First-principles data

BaSrMgP2 (Cmc2_1, orthorhombic) by LAK => crystal density 3.55 g cm⁻³, decomposition energy (negative if stable) 57 meV per atom
Mg8Rh5 (Fd-3m, cubic) by r2SCAN => crystal density 5.46 g cm⁻³, decomposition energy (negative if stable) 110 meV per atom, cohesive energy per atom 3.48 eV atom⁻¹, DOS(E_F) 0.53 per eV per atom
LuZr2NiPt2Sn2Bi (C2221) by r2SCAN => crystal density 10.70 g cm⁻³, decomposition energy (negative if stable) 21 meV per atom, cohesive energy per atom 5.48 eV atom⁻¹
SmNb3O9 (Pna21) by r2SCAN => crystal density 6.18 g cm⁻³, decomposition energy (negative if stable) 11 meV per atom